Calculations on magnesium zinc oxide (MgZn₅O₆) (space group Cm) ([100] axis strained uniaxially by -2%) with rigid-ion Morse (force field) yield a volume of 11.6 Å³ per atom.
Calculations on intermetallic NiCu₇In₄ (space group P3̄m1) with DFT-PBEsol yield a volume of 14.2 Å³ per atom.
Calculations on Ti2TaCo6Al3 (space group Pmm2) (+1.5% biaxial strain in the (001) plane) with EAM (force field) yield a volume of 14.0 Å³ per atom.
With PET-OMat-S (machine-learned potential), we obtain for titanium niobium vanadium oxide (Ti₂NbVO₈) (space group Pmmm) a volume of 11.1 Å³ per atom.